DFT results

r2SCAN+rVV10 gives Y6CaSe8 (Fm-3m) an absorption cross section per particle volume (C_abs/V) for a small sphere immersed in water, 400 to 700 nm of 9.9 μm²/μm³ and an absorption cross section per particle volume (C_abs/V) for a small sphere immersed in water, 700 to 1350 nm of 32 μm²/μm³.